Simulation summary

crystal; symmetry; case; method; electron affinity [eV]
Lu2S2Te; Immm; (010) surface, 10.4 Å film; r2SCAN+D3(BJ)-ATM+SOC; 3.41